{"formula": "trigonal CoPt3Al6", "sg": "P3m1", "case": "+1.6% biaxial strain in the (0001) plane", "xc": "PBEsol", "N(E) within ~0.2 eV of EF [states/eV per atom]": 0.337, "strain energy per atom [meV atom⁻¹]": 7.043, "avg. in-plane stress (+ = tension) [GPa]": 4.447}
{"formula": "tetragonal Cr3MoO12", "sg": "I4mm", "xc": "LDA", "mass density [g/cm3]": 3.638, "mean nearest-neighbour distance [Å]": 1.683, "lattice parameter a [Å]": 6.975, "lattice parameter c [Å]": 8.331, "mean first-shell distance at the Cr site [Å]": 1.834}